{"compound": "beta-Ga2O3", "system": "beryllium–zirconium complex (Be_Ga–Zr_Ga), defect charge 0, Ga sites with CN = 4 (host Ga–O 1.84–1.87 Å) and CN = 6 (host Ga–O 1.94–2.08 Å)", "method": "DFT-r2SCAN", "remark": "such values missed their lab check, which had only other elements", "initial-state Ga 2p core-level binding energy shift relative to the pristine crystal for an atom 2.7 Å from the defect center [eV]": 0.09, "initial-state Ga 2p core-level binding energy shift relative to the pristine crystal for an atom 2.8 Å from the defect center [eV]": 0.14, "initial-state Ga 2p core-level binding-energy shift relative to the perfect crystal (single atom 3.9 Å from the defect center, lower value of the 2 inequivalent sites at that distance) [eV]": -0.15, "Ga 2p BE(defective) − BE(pristine), initial state only, single atom, higher-valued of 2 kinds of site at 3.9 Å from the defect centre [eV]": 0.17, "initial-state Ga 2p core-level binding energy shift relative to the pristine crystal for an atom 4.1 Å from the defect center [eV]": -0.10, "initial-state Ga 2p core-level binding energy shift relative to the pristine crystal for an atom 4.3 Å from the defect center [eV]": 0.13}